Computed values

compound, symmetry, case, method, remark, result
Sc2CS, R3m, -, PBEsol on HSE06 bands + spin-orbit coupling, doubtful, "average μ_h in the strain plane at 300 K 70.65 cm²/Vs; μ_h (300 K, perpendicular to the strained plane) 196.5 cm²/Vs"
ordered AlP0.5Sb0.5, "P-4m2, no. 115", -1% biaxial strain in the (110) plane, PBEsol on HSE06 bands + spin-orbit coupling, doubtful, average μ_h in the strain plane at 300 K 700.4 cm²/Vs